Simulation summary

1. VW2Ge2Si4 (Fmmm), (0 1 0) face, slab thickness = 12.0 Å: PET-MAD-S 1.6 (machine-learned potential) surface energy 1.83 J/m²
2. nickel, (1 1 1) face, slab thickness = 17.8 Å: DFT-PBE (remark: doubtful: it includes the strain energy of another functional's geometry) surface energy 1.89 J/m² [lab value: Ni (Fm-3m): mean surface energy 2.385 J/m² (high temperature, printed temperature unit doubtful)]
3. Nb5Se2S2 (C2/m), (0 0 1) face, slab thickness = 20.8 Å: DFT-PBEsol surface energy 0.90 J/m²
4. tantalum monoarsenide (I4_1md), (1 1 0) face, slab thickness = 3.6 Å: MACE-MPA-0+D3(BJ) (machine-learned potential) surface energy 2.08 J/m²
5. BaZrGe2 (Pmn2_1), (1 0 0) face, slab thickness = 3.9 Å: DFT-PBEsol (remark: doubtful: it includes the strain energy of another functional's geometry) surface energy 0.89 J/m²
6. cubic tripotassium antimonide, (1 1 0) face, slab thickness = 11.9 Å: DFT-PBEsol surface energy 0.25 J/m²
7. germanium(IV) oxide (C222_1), (1 1 0) face, slab thickness = 13.2 Å: DFT-PBEsol surface energy 1.27 J/m²
8. AlCu (R-3m), (10-11) face, slab thickness = 9.6 Å: DFT (r2SCAN) (remark: doubtful: it includes the strain energy of another functional's geometry) surface energy 1.02 J/m²
9. In5P4As (Imm2), (100) surface, 6.4 Å film: MACE-MPA-0 (machine-learned potential) surface energy 0.55 J/m²
10. FeCo2 (Cmcm), (001) surface, 4.1 Å film: MACE-MPA-0 (machine-learned potential) surface energy 1.99 J/m²
11. indium monoiodide (Cmcm), (1 0 0) face, slab thickness = 9.5 Å: r2SCAN+D4 (remark: doubtful: it includes the strain energy of another functional's geometry) surface energy 0.20 J/m²
12. GaAlSb2 (R3m), (11-20) face, slab thickness = 8.7 Å: SCAN (remark: doubtful: it includes the strain energy of another functional's geometry) surface energy 0.63 J/m²
13. WTiO4 (I-4m2), (1 0 0) face, slab thickness = 5.8 Å: WC surface energy 1.60 J/m²
14. In2AlSb3 (I-4m2), (100) surface, 9.2 Å film: DFT (r2SCAN) surface energy 0.49 J/m²
15. NaAlAsI (Fmmm), (1 1 0) face, slab thickness = 5.9 Å: DFT (LDA) (remark: doubtful: it includes the strain energy of another functional's geometry) surface energy 0.32 J/m²
16. Ti2N2O (Cc), (0 1 0) face, slab thickness = 10.3 Å: DFT-PBE surface energy 1.10 J/m²